{"formula": "Ni3GaTe2", "sg": "P63/mmc", "xc": "r2SCAN meta-GGA", "cell volume per atom [Å^3/atom]": 18.7}
{"formula": "cubic InAuMg", "sg": "F-43m, cubic", "case": "(210) surface plane", "xc": "DFT (PBEsol)", "work function Φ [eV]": 4.11}
{"formula": "Cs4BaSrTh2O8", "sg": "C2/m", "xc": "r2SCAN meta-GGA", "shear modulus [GPa]": 31, "Young's modulus [GPa]": 80}
{"formula": "rhombohedral Os3RhTe8", "sg": "R-3, rhombohedral", "case": "(10-11) surface plane, slab: large", "xc": "the study of adsorption in BEEF-vdW (on RPBE's structures)", "BEEF-vdW ensemble uncertainty in the H adsorption energy [eV]": 0.08, "BEEF-vdW ensemble uncertainty in the O adsorption energy [eV]": 0.28, "σ_BEEF-vdW(ΔE_ads(H) − ΔE_ads(O)) [eV]": 0.26}
{"formula": "ThTeS", "sg": "Pnma", "case": "elements: S and Te", "xc": "r2SCAN meta-GGA", "energy cost of the most favourable interchange of one sulfur atom and one tellurium atom [eV]": 1.29}
{"formula": "L12-ordered AgCu3", "case": "(111) surface plane", "xc": "r2SCAN meta-GGA", "surface formation energy [J/m²]": 1.29}
{"formula": "triclinic OsSr4N4", "sg": "P-1, triclinic", "xc": "r2SCAN meta-GGA", "magnetic moment per atom [Bohr magnetons per atom]": 0.00}
{"formula": "trigonal Pb2Pt9Ta", "sg": "P-3m1, trigonal", "xc": "revTPSS", "formation energy from the elements [eV per atom]": -0.27}
{"formula": "tetragonal lithium nitridotungstate", "sg": "P42/nmc, tetragonal", "xc": "HSE06 hybrid DFT", "theoretical bandgap [eV]": 4.28}
{"formula": "IrPdGa2", "sg": "Fm-3m", "case": "(221) surface", "xc": "r2SCAN meta-GGA", "work function Φ [eV]": 4.58}
{"formula": "monoclinic NbTiYCsO6F", "sg": "P21, monoclinic", "xc": "HSE06 hybrid DFT", "formation energy from the elements [eV per atom]": -3.13}
{"formula": "tetragonal Al5V2Ge", "sg": "P4/mmm, tetragonal", "xc": "r2SCAN meta-GGA", "volumetric mass density [g/cm^3]": 4.39, "cohesive energy [eV per atom]": 4.16, "total DOS at the Fermi energy [per eV per atom]": 0.071}